Simulation summary

SrRu2Te5 (No. 14); r2SCAN; formation energy -0.68 eV/atom
Zn4CoMnGe3Te9 (No. 8); r2SCAN; formation energy -0.29 eV/atom
Al2O3(CO2) (No. 194); r2SCAN+rVV10; formation energy -2.38 eV/atom
NaLi4Sc6Cr3O6(CO3)10 (P1); r2SCAN; formation energy -2.32 eV/atom
CdSn2As2 (R-3m); r2SCAN+rVV10; formation energy -0.06 eV/atom
NiMo2O6 (No. 60); r2SCAN+U; formation energy -1.82 eV/atom
Zr2SiSe6 (P-3m1); r2SCAN+rVV10; formation energy -1.13 eV/atom
Ti2Fe2C (No. 227); r2SCAN; formation energy -0.38 eV/atom
NaZnAl2N3 (C2/m); r2SCAN; formation energy -0.89 eV/atom
ZnGa2HfS6 (No. 2); r2SCAN+rVV10; formation energy -1.12 eV/atom
ScB (No. 63); r2SCAN; formation energy -0.57 eV/atom
NaYFe2C4 (Amm2); r2SCAN; formation energy 0.06 eV/atom
BaZnO (No. 129); r2SCAN; formation energy -1.83 eV/atom
CuMgNiCoSe4 (R3m); r2SCAN+rVV10; formation energy -0.51 eV/atom
BiIn3Te6 (No. 166); r2SCAN+rVV10; formation energy -0.34 eV/atom
BiCr2O5 (No. 19); r2SCAN; formation energy -1.95 eV/atom
Pt2TeSe4 (No. 156); r2SCAN+rVV10; formation energy -0.35 eV/atom
CaAlO2 (No. 14); r2SCAN; formation energy -2.87 eV/atom
FeNb2O7 (No. 2); r2SCAN+U+rVV10; formation energy -2.48 eV/atom
ZrNbMoN5 (No. 14); r2SCAN; formation energy -0.99 eV/atom
LuFe2CrO6 (No. 146); r2SCAN+U; formation energy -2.39 eV/atom
Co6RhPt (Pmma); r2SCAN; formation energy -0.05 eV/atom
La5YGe4 (No. 149); r2SCAN; formation energy -0.82 eV/atom
PtHg (No. 85); r2SCAN; formation energy 0.01 eV/atom; vs lab value: PtHg (P4/mmm): formation enthalpy -4.6 kcal/mol, or -0.0997 eV/atom